Computed values

Al2NP [P-4m2]
functional: PET-MAD-S 1.6 (machine-learned potential)
elastic constant C44: 92.40 GPa
VRH Poisson's ratio: 0.284
Vickers hardness predicted by an empirical model: 10.23 GPa
polycrystalline longitudinal sound velocity: 8.976 km s⁻¹
polycrystalline shear wave velocity: 4.932 km s⁻¹
Θ_D (elastic): 667.5 K

Mg2SnSiN4 [I-4]
functional: PET-OMAD-S+D3(BJ) (machine-learned potential)
elastic constant C44: 113.0 GPa

fcc Ir [Fm-3m]
functional: revPBE
elastic constant C44: 252.2 GPa
VRH Poisson's ratio: 0.235
polycrystalline longitudinal sound velocity: 5.353 km s⁻¹
polycrystalline shear wave velocity: 3.149 km s⁻¹
Θ_D (elastic): 425.4 K
measured: C44 256 GPa (fcc, 298 K), Poisson's ratio 0.26 (fcc, 298 K, annealed), longitudinal speed of sound 5380 m/s (fcc, 293 K), transverse speed of sound 3.145 km/s (298 K, quasi-isotropic), Debye temperature 430 K (fcc)

ThIrZn [P-62m]
functional: MACE-MPA-0 (machine-learned potential)
elastic constant C44: 44.34 GPa
VRH Poisson's ratio: 0.351
polycrystalline longitudinal sound velocity: 3.587 km s⁻¹
polycrystalline shear wave velocity: 1.718 km s⁻¹
Θ_D (elastic): 210.2 K